Simulation summary

Formula; Space group; System; Method; Remark; Result
Be,O-codoped wurtzite Al0.75Sc0.25N with 8.33% of the cation sites occupied by Be and 8.33% of the anion sites by O; -; zero stress, single Al32Sc12Be4N44O4 SQS, homogeneous polarization switching via the nonpolar h-BN-like phase; r²SCAN; "the same calculation in r2SCAN+rVV10 missed its lab check; real films switch at far lower fields"; "intrinsic coercive field from the path's steepest slope (forward) 17.6 MV/cm; intrinsic coercive field from the path's steepest slope (backward) 16.7 MV/cm"
dissociation of adsorbed SiH3Cl to adsorbed SiH2Cl and H on Sc/Si-terminated ScSi(010) (unit cell with c < a < b); -; -; r2SCAN+rVV10//rev-vdW-DF2; "the same calculation in rev-vdW-DF2 missed its lab check; a lower path, on which other bonds change too, may exist; it probably has a faster way to split; only an estimate, as no saddle converged"; "activation barrier from the adsorbed reactant 0.45 eV; energy of the transition state relative to the gas-phase reactant -0.85 eV"
monoclinic ZrO2; P21/c; La on Zr's site next to a vacancy of O, charge +2, spin 1/2, on the O site with 3 Zr at a mean 2.09 Å, about C1 symmetry, nucleus: Zr with 7 O at 2.07 to 2.22 Å, 4.37 Å from the atom with the most spin; r2SCAN on HSE06 geometries; "the isotropic part lacks core polarization; in a test radical the isotropic part was over 25% off the all-electron value"; axial ⁹¹Zr hyperfine coupling b (A∥ = a + 2b) -1.12 MHz
uncovered (100) face of Si0.5Ge0.5, reconstructed into asymmetric dimers with primitive (2×2) periodicity; -; Zr atom (bonded to 4 Cl, and to 2 Ge of the surface) of intact adsorbed ZrCl4, θ = 0.82 nm⁻²; r2SCAN on r2SCAN+rVV10 geometries; "one random arrangement of the alloy; less sure, as electrons probably drifted into a level that the hole pulls down"; "Bader charge of Zr (with the core hole, counting its charge) 1.91 e; adsorbate's gain of Bader electrons with the core hole (which overstates the charge transfer) 0.81"
reactant-side complex (gas-phase protolysis, In(OH)Cl2 + H2O → In(OH)2Cl + HCl); -; in the singlet electronic state; PW6B95-D3(BJ)//ωB97X-D3(BJ); not checked against measurements; enthalpy at 298 K relative to the separated reactants -70.7 kJ/mol
gas-phase dissociative ionization e⁻ + Si(NMe2)(OEt) → Si(OEt) + NMe2⁺ (rearranged) + 2 e⁻; -; -; B2GP-PLYP-D3(BJ)//ωB97X-D3(BJ); not checked against measurements; thermochemical threshold energy at 0 K 9.68 eV
N replacing O near the interface of an amorphous Al2O3 layer on amorphous InGaZnO4; -; at a depth of 0.6 Å in amorphous InGaZnO4 from interface 2, with 1 Al, 1 Ga and 1 In nearest neighbors; HSE06; "one site in one model; the glass itself may hold the carrier; this method missed its lab check; includes rebonding"; "vertical level above valence band of amorphous InGaZnO4 (charge -1 to 0) 0.50 eV; relaxation energy after the vertical transition (charge -1 to 0) 1.76 eV; mass-weighted displacement ΔQ between the charge states (0/-1) 11.7 amu^½ Å"
Si-O bond breaking by HF(aq) in SiO2 modeled as a SiF3-OSiH3 cluster; -; 6 extra explicit H2O, [etchant] = 1 M, associative pathway; PBE0-D3(BJ)/SMD//B3LYP-D4; "this method missed its lab check; the change with temperature is unreliable; rough, as its top isn't a saddle"; log10 of the Eyring rate per bond in s⁻¹ (80 °C, 1 mol/L of etchant) 6.2